Calculated properties

According to BEEF-vdW, Cu_Fe in tetragonal NiPt₂Fe (space group P4/mmm) (sublattice concentration 1/8) (remark: doubtful: it includes the strain energy of another functional's geometry) has a ΔE_sub of 0.2 eV.

At the HSE06 hybrid DFT level, the (112̄0) surface of trigonal Mo₂ZrSiC₄ (space group P3m1) (film 6.8 angstroms in thickness) (remark: doubtful) shows a CBM depth below vacuum of 3.9 eV.

According to HSE06 hybrid DFT, orthorhombic ordered Na₀.₇₅Li₀.₂₅S (space group C222) has a m_e* of 0.61 m_0.

At the DFT (PBEsol) level, trigonal In₂Ti₇ScC₄P₂ (space group P3m1) (middle pair) shows a DOS within ~0.4 eV of E_F of 0.506 states/eV per atom.

According to DFT (PBEsol), Tl5F3Br2 (space group C2/m) has a calculated energy gap of 2.1 eV.

At the r2SCAN+SOC level, Ge_Ga (site 2 of 2) in tetragonal Ga₃ZnTi₁₂ (space group P4/mmm) (sublattice concentration 1/6) shows a DOS within ~0.4 eV of E_F of 1.074 states/eV per atom.

At the DFT (PBEsol) level, Cu_Mg in orthorhombic GaMg₂PN₄ (space group Pmn2₁) (25% Cu doping) shows a net μ_spin per cell of 0.981 μB and a max. atomic spin moment m_s of 0.411 μB.

According to HSE06 hybrid DFT, neutral Feᵢ in cubic FeNaFr₂Cl₆ (space group Fm3̄m) (30-atom host supercell) (remark: doubtful) has a calculated largest spacing between adjacent energy levels near the Fermi level of 1.666 eV.

According to r2SCAN+D3(BJ), Cl_O in trigonal Ru₂SrO₆ (space group P3̄1m) (sublattice concentration 1/18) (remark: doubtful: the cells may differ in a second way, such as a distortion that only some of them made, so their differences needn't come from the stated change) has a ΔE_sub of -0.9 eV.

At the r2SCAN meta-GGA level, F_C in hexagonal ZrHfCS (space group P6̄m2) (sublattice concentration 1/8) shows a DOS within ~0.4 eV of E_F of 0.287 states/eV per atom.

At the DFT (PBEsol) level, hexagonal ScFrSe₂ (space group P6₃/mmc) (remark: without LO-TO splitting) shows a highest-frequency Γ mode without LO–TO splitting of 279 cm⁻¹.

At the HSE06 hybrid DFT level, Hf_Ta in orthorhombic CsB₂TaO₆ (space group Pmn2₁) (sublattice concentration 1/4) (remark: doubtful: it includes the strain energy of another functional's geometry) shows a ΔE_sub of 1.2 eV.

At the SG4 level, Nb4Co6SiGe (space group P-6m2) shows a DOS within ~0.4 eV of E_F of 1.160 states/eV per atom.

At the HSE06 hybrid DFT level, the (1 0 0) surface of tetragonal PtTiSr₂O₆ (space group I4/m) (film 11.0 angstroms in thickness) shows an ionisation energy of 6.5 eV.

According to BEEF-vdW, the (101̄0) surface of hexagonal CoNb (space group P6₃/mmc) (film 12.9 angstroms in thickness) has a calculated energy gap of 0.0 eV.

According to r2SCAN+D3(BJ), monoclinic TeAsI (space group C2/m) has an a-axis length of 13.80 Å, a b lattice parameter of 4.058 Å and a c of 9.105 Å.